Calculated properties

crystal  space group  theory  remark  energy of mixing from LaN and LaAs in the Fm-3m structure [meV/atom]
cubic La4AsN3  Pm-3m  RPBE  doubtful: the cell and its end members may not have kept one structure  321.0
tetragonal La2AsN  P4/mmm  MACE-MPA-0 (machine-learned potential)  -  360.2